Computed values

Ti<sub>3</sub>HfO<sub>8</sub> [Immm] | HSE06 hybrid DFT | excess enthalpy over a mechanical mixture of P42/mnm TiO<sub>2</sub> and P42/mnm HfO<sub>2</sub>: 21.76 meV/atom